1. nickel zinc telluride (NiZnTe) (No. 216): r2SCAN+rVV10 calculated band gap 0.00 eV
2. Sr2OPo (No. 129): AM05 calculated band gap 1.78 eV
3. magnesium cadmium telluride (Mg5CdTe6) (No. 157): HSE06 calculated band gap 2.94 eV
4. cesium silver rhodium chloride (Cs2AgRhCl6) (No. 164): HSE06 calculated band gap 2.52 eV
5. anatase TiO2 (No. 141): HISS calculated band gap 4.39 eV; vs experiment: band gap = 3.2 eV (anatase, bulk value)
6. CdCu2GeS2Te2 (No. 42): PBEsol calculated band gap 0.00 eV
7. magnesium silver hafnium telluride (MgAg2HfTe4) (No. 121): HSE06 calculated band gap 1.87 eV
8. VIr3 (Pm-3m), at 9 GPa: MS2 calculated band gap 0.00 eV
9. Ga2TeSe2 (No. 8): LDA calculated band gap 0.21 eV
10. In2Ga5P3Sb4 (R3m): PBEsol calculated band gap 0.00 eV
11. Co2Sn3Pb (Fmm2), at 8 GPa: HISS+SOC calculated band gap 0.00 eV
12. Pb2Be4S3Se3 (P3m1): vdW-DF3-opt2 calculated band gap 0.00 eV